Si-doped InGaZnO4 (R3m, 11.1% of Ga sites substituted, 1.4×10²¹ cm⁻³), layered Ga/Zn ordering, periodically repeated neutral impurities, r2SCAN lattice of the pure host crystal, spin-orbit coupling not included / DFT (r2SCAN) (remark: not checked against measurements) / rigid-band Fermi level above the CBM of the pristine host at the same electron density: 1.338 eV / DOS at the Fermi level in the rigid-band approximation (undoped host, same electron density): 2.1e+21 per eV per cm³
Fd-3m Ge_(1−x)P_x with x = 1.56% (6.8×10²⁰ substitutional P atoms per cm³), non-SOC calculation, ordered array of neutral impurities, host at its undoped r2SCAN lattice constants, conduction band edge defined at L / LAK on r2SCAN geometries (remark: not checked against measurements; the sampled k-points may miss some valleys) / electron Fermi energy (EF − Ec) with the donors replaced by host atoms and their electrons compensated by jellium: 0.374 eV
Ia-3 phase of In2O3 in which tin substitutes for 6.25% of the indium atoms (1.9×10²¹ dopants per cm³), dopants: neutral and periodic, site neighbors: 6 O, lattice: undoped r2SCAN, site symmetry: -3, SOC: off / HSE06 on r2SCAN geometries (remark: not checked against measurements; another form is close in energy, and other methods may prefer it) / penetration of the Fermi level into the conduction band: 1.775 eV
Si-doped InGaZnO4 (R3m, 25% of Zn sites substituted, 3.1×10²¹ cm⁻³), layered Ga/Zn ordering, periodically repeated neutral impurities, r2SCAN lattice of the pure host crystal, spin-orbit coupling not included / DFT (r2SCAN) (remark: not checked against measurements) / rigid-band Fermi level above the CBM of the pristine host at the same electron density: 2.683 eV / DOS at the Fermi level in the rigid-band approximation (undoped host, same electron density): 5.6e+21 per eV per cm³
P-4m2 Si3Ge with 7.5×10²⁰ Sb atoms/cm³ occupying 6.25% of the Ge positions, non-SOC calculation, ordered alloy host at its undoped r2SCAN lattice constants, periodic neutral impurity array / TASK on r2SCAN geometries (remark: not checked against measurements; the sampled k-points may miss some valleys) / penetration of the Fermi level into the conduction band: 0.531 eV
Cl-doped In2O3 (Ia-3, 9.5×10²⁰ cm⁻³, 2.08% of O sites substituted), periodically repeated neutral dopants, lattice constants fixed at the undoped r2SCAN values, no SOC / DFT (r2SCAN) (remark: not checked against measurements) / rigid-band Fermi level above the CBM of the pristine host at the same electron density: 1.207 eV / DOS at the Fermi level in the rigid-band approximation (undoped host, same electron density): 1.6e+21 per eV per cm³
ZnO:Zr (P63mc, [Zr] = 2.6×10²¹ cm⁻³, 6.25% of Zn sites), periodically repeated neutral dopants, lattice constants fixed at the undoped r2SCAN values, no SOC / TASK on r2SCAN geometries (remark: not checked against measurements) / penetration of the Fermi level into the conduction band: 2.276 eV
Ia-3 phase of In2O3 in which fluorine substitutes for 4.17% of the oxygen atoms (1.9×10²¹ dopants per cm³), periodically repeated neutral dopants, lattice constants fixed at the undoped r2SCAN values, no SOC / HSE06 on r2SCAN geometries (remark: not checked against measurements) / penetration of the Fermi level into the conduction band: 1.759 eV
InGaZnO4 (R3m) with Nb on 11.1% of the Zn sites (1.4×10²¹ cm⁻³), crystal with Ga and Zn in separate layers, periodic array of neutral dopants, at the undoped r2SCAN lattice, no spin-orbit coupling / TASK on r2SCAN geometries (remark: not checked against measurements) / rigid-band Fermi level above the CBM of the pristine host at the same electron density: 1.249 eV / DOS at the Fermi level in the rigid-band approximation (undoped host, same electron density): 2.1e+21 per eV per cm³
ZnO:Sc (P63mc, [Sc] = 1.2×10²¹ cm⁻³, 2.78% of Zn sites), periodically repeated neutral dopants, lattice constants fixed at the undoped r2SCAN values, no SOC / HSE06 on r2SCAN geometries (remark: not checked against measurements) / rigid-band Fermi level above the CBM of the pristine host at the same electron density: 1.175 eV / DOS at the Fermi level in the rigid-band approximation (undoped host, same electron density): 1.9e+21 per eV per cm³
SnO2:Cl (P42/mnm, 2.08% of the O sublattice, [Cl] = 1.1×10²¹ cm⁻³), neutral dopant superlattice, r2SCAN cell parameters of the undoped host, mm2 (C2v) symmetry at the dopant, SOC excluded / TASK on r2SCAN geometries (remark: not checked against measurements; another form is close in energy, and other methods may prefer it) / electron Fermi energy (EF − Ec) with the donors replaced by host atoms and their electrons compensated by jellium: 1.215 eV
GaAs (F-43m) with Sn on 6.25% of the Ga sites (1.4×10²¹ cm⁻³), periodic array of neutral dopants, at the undoped r2SCAN lattice, no spin-orbit coupling / LAK on r2SCAN geometries (remark: not checked against measurements) / rigid-band Fermi level above the CBM of the pristine host at the same electron density: 0.701 eV / DOS at the Fermi level in the rigid-band approximation (undoped host, same electron density): 8.1e+21 per eV per cm³
3C-SiC (F-43m) with N on 3.12% of the C sites (1.5×10²¹ cm⁻³), periodic array of neutral dopants, at the undoped r2SCAN lattice, no spin-orbit coupling / TASK on r2SCAN geometries (remark: not checked against measurements) / penetration of the Fermi level into the conduction band: 0.672 eV
Sb-doped InGaZnO4 (R3m, 11.1% of Zn sites substituted, 1.4×10²¹ cm⁻³), layered Ga/Zn ordering, periodically repeated neutral impurities, r2SCAN lattice of the pure host crystal, spin-orbit coupling not included / HSE06 on r2SCAN geometries (remark: not checked against measurements) / electron Fermi energy (EF − Ec) with the donors replaced by host atoms and their electrons compensated by jellium: 1.374 eV
GaN (P63mc) with Se on 2.78% of the N sites (1.2×10²¹ cm⁻³), periodic array of neutral dopants, at the undoped r2SCAN lattice, no spin-orbit coupling / TASK on r2SCAN geometries (remark: not checked against measurements) / penetration of the Fermi level into the conduction band: 1.299 eV
Hf-doped InGaZnO4 (R3m, 25% of In sites substituted, 3.1×10²¹ cm⁻³), layered Ga/Zn ordering, periodically repeated neutral impurities, r2SCAN lattice of the pure host crystal, spin-orbit coupling not included / TASK on r2SCAN geometries (remark: not checked against measurements) / penetration of the Fermi level into the conduction band: 1.774 eV
Hf-doped InGaZnO4 (R3m, 25% of Zn sites substituted, 3.1×10²¹ cm⁻³), layered Ga/Zn ordering, periodically repeated neutral impurities, r2SCAN lattice of the pure host crystal, spin-orbit coupling not included / HSE06 on r2SCAN geometries (remark: not checked against measurements; the Fermi level is uncertain) / penetration of the Fermi level into the conduction band: 2.778 eV
SnO2 (P42/mnm) with H on 1.56% of the O sites (8.6×10²⁰ cm⁻³), periodic array of neutral dopants, at the undoped r2SCAN lattice, no spin-orbit coupling / TASK on r2SCAN geometries (remark: not checked against measurements) / rigid-band Fermi level above the CBM of the pristine host at the same electron density: 1.036 eV / DOS at the Fermi level in the rigid-band approximation (undoped host, same electron density): 1.5e+21 per eV per cm³
Fd-3m Ge_(1−x)Sb_x with x = 1.56% (6.8×10²⁰ substitutional Sb atoms per cm³), non-SOC calculation, ordered array of neutral impurities, host at its undoped r2SCAN lattice constants, conduction band edge defined at L / TASK on r2SCAN geometries (remark: not checked against measurements; the sampled k-points may miss some valleys) / electron Fermi energy (EF − Ec) with the donors replaced by host atoms and their electrons compensated by jellium: 0.419 eV
InP (F-43m) at a substitutional Te doping level of 6.1×10²⁰ cm⁻³ (P-site dopant fraction x = 3.12%), periodic dopant array, charge state q = 0, cell fixed to the undoped r2SCAN+rVV10 lattice, no SOC / DFT (r2SCAN) (remark: not checked against measurements; the sampled k-points may miss some valleys) / penetration of the Fermi level into the conduction band: 0.911 eV
crystalline InGaZnO4 (R3m) containing 7.7×10²⁰ cm⁻³ of substitutional Ge on 6.25% of the Zn positions, layered Ga/Zn ordering, periodically repeated neutral impurities, r2SCAN lattice of the pure host crystal, spin-orbit coupling not included / DFT (r2SCAN) (remark: not checked against measurements) / electron Fermi energy (EF − Ec) with the donors replaced by host atoms and their electrons compensated by jellium: 1.423 eV
β-Ga2O3 (space group C2/m) doped with 3.2×10²¹ cm⁻³ Hf (8.33% substitution on the Ga sublattice), uncharged dopants in a regular array, each next to 6 oxygen atoms, r2SCAN lattice as before doping, SOC ignored / LAK on r2SCAN geometries (remark: not checked against measurements) / rigid-band Fermi level above the CBM of the pristine host at the same electron density: 1.880 eV / DOS at the Fermi level in the rigid-band approximation (undoped host, same electron density): 3.6e+21 per eV per cm³
tetragonal SnO2 (P42/mnm) doped with 5.7×10²⁰ cm⁻³ Cl (1.04% of the O sites), neutral dopant superlattice, r2SCAN cell parameters of the undoped host, mm2 (C2v) symmetry at the dopant, SOC excluded / LAK on r2SCAN geometries (remark: not checked against measurements; another form is close in energy, and other methods may prefer it) / rigid-band Fermi level above the CBM of the pristine host at the same electron density: 0.861 eV / DOS at the Fermi level in the rigid-band approximation (undoped host, same electron density): 1.2e+21 per eV per cm³
P-doped Si3Ge (P-4m2, 6.25% of Ge sites substituted, 7.5×10²⁰ cm⁻³), non-SOC calculation, ordered alloy host at its undoped r2SCAN lattice constants, periodic neutral impurity array / TASK on r2SCAN geometries (remark: not checked against measurements; the sampled k-points may miss some valleys) / electron Fermi energy (EF − Ec) with the donors replaced by host atoms and their electrons compensated by jellium: 0.466 eV
Zr-doped InGaZnO4 (R3m, 25% of In sites substituted, 3.1×10²¹ cm⁻³), layered Ga/Zn ordering, periodically repeated neutral impurities, r2SCAN lattice of the pure host crystal, spin-orbit coupling not included / DFT (r2SCAN) (remark: not checked against measurements) / electron Fermi energy (EF − Ec) with the donors replaced by host atoms and their electrons compensated by jellium: 1.997 eV
SnO2 (P42/mnm) with P on 6.25% of the Sn sites (1.7×10²¹ cm⁻³), periodic array of neutral dopants, at the undoped r2SCAN lattice, no spin-orbit coupling / TASK on r2SCAN geometries (remark: not checked against measurements; the Fermi level is uncertain) / penetration of the Fermi level into the conduction band: 1.537 eV
Ge-substituted GaN (P63mc, Ga-site dopant fraction 2.08%, dopant density 9.2×10²⁰ cm⁻³), periodically repeated neutral dopants, lattice constants fixed at the undoped r2SCAN values, no SOC / HSE06 on r2SCAN geometries (remark: not checked against measurements) / electron Fermi energy (EF − Ec) with the donors replaced by host atoms and their electrons compensated by jellium: 1.187 eV
3C-SiC (F-43m) with As on 6.25% of the C sites (3.0×10²¹ cm⁻³), periodic array of neutral dopants, at the undoped r2SCAN lattice, no spin-orbit coupling / DFT (r2SCAN) (remark: not checked against measurements) / electron Fermi energy (EF − Ec) with the donors replaced by host atoms and their electrons compensated by jellium: 0.963 eV
Fd-3m Ge_(1−x)Te_x with x = 1.56% (6.8×10²⁰ substitutional Te atoms per cm³), non-SOC calculation, ordered array of neutral impurities, host at its undoped r2SCAN lattice constants, conduction band edge defined at L / LAK on r2SCAN geometries (remark: not checked against measurements) / rigid-band Fermi level above the CBM of the pristine host at the same electron density: 0.487 eV / DOS at the Fermi level in the rigid-band approximation (undoped host, same electron density): 7.5e+21 per eV per cm³
SnO2:Sb (P42/mnm, 6.25% of the Sn sublattice, [Sb] = 1.7×10²¹ cm⁻³), periodically repeated neutral dopants, lattice constants fixed at the undoped r2SCAN values, no SOC / HSE06 on r2SCAN geometries (remark: not checked against measurements) / penetration of the Fermi level into the conduction band: 1.637 eV
In2O3 (Ia-3) with Hf on 6.25% of the In sites (1.9×10²¹ cm⁻³), periodic array of neutral dopants, site beside 6 O, at the undoped r2SCAN lattice, site symmetry 2, no spin-orbit coupling / LAK on r2SCAN geometries (remark: not checked against measurements; another form is close in energy, and other methods may prefer it) / rigid-band Fermi level above the CBM of the pristine host at the same electron density: 1.654 eV / DOS at the Fermi level in the rigid-band approximation (undoped host, same electron density): 2.4e+21 per eV per cm³
Fd-3m Ge_(1−x)P_x with x = 0.463% (2.0×10²⁰ substitutional P atoms per cm³), non-SOC calculation, ordered array of neutral impurities, host at its undoped r2SCAN lattice constants, conduction band edge defined at L / LAK on r2SCAN geometries (remark: not checked against measurements; the sampled k-points may miss some valleys) / electron Fermi energy (EF − Ec) with the donors replaced by host atoms and their electrons compensated by jellium: 0.194 eV